First-principles data

chalcopyrite copper indium selenide (111) surface | DFT (r2SCAN) | surface energy 0.52 J/m²
Nb4Au [Fmmm], (001) surface | DFT (r2SCAN) | surface energy 1.69 J/m²
Sc3Se2S2 (001) surface [#12] | DFT (PBEsol) | surface energy 0.48 J/m²
Sc2TiPt3 (001) surface [#71] | DFT (r2SCAN) | surface energy 1.29 J/m²
Gd8Al7MoO24 [P-1], (20-3) surface | DFT (r2SCAN) | surface energy 1.52 J/m²
chalcopyrite copper gallium ditelluride (111) surface | DFT (r2SCAN) (remark: may be polar) | surface energy 0.48 J/m²
elemental silicon (111) surface | r²SCAN+rVV10 | surface energy 1.91 J/m² [experiment: surface energy 1.23 J/m² (diamond, single crystal, (111) face)]
AgSn7Ge16O48 (20-1) surface [#5] | DFT (r2SCAN) | surface energy 0.93 J/m²
Ho2AlSi2 [Immm], (031) surface | DFT (r2SCAN) | surface energy 1.36 J/m²
silver sesquioxide (010) surface [#43] | DFT (r2SCAN) (remark: may be polar) | surface energy 0.91 J/m²
BaZnPF [P4/nmm], (201) surface | DFT (r2SCAN) | surface energy 0.66 J/m²
Sc3CrO6 [R-3], (0001) surface | r²SCAN+U | surface energy 1.61 J/m²